First-principles data

* Mg$_4$RhPt$_3$ (P4/mmm, No. 123): r2SCAN imaginary part of the interband dielectric function at 0.5 eV 88, imaginary part of the interband dielectric function at 0.75 eV 69, imaginary part of the interband dielectric function at 1 eV 44, imaginary part of the interband dielectric function at 1.25 eV 33, imaginary part of the interband dielectric function at 1.5 eV 23, imaginary part of the interband dielectric function at 2 eV 14
* AgIn3 (R-3m): r2SCAN imaginary part of the interband dielectric function at 3 eV 6.5, imaginary part of the interband dielectric function at 5 eV 1.4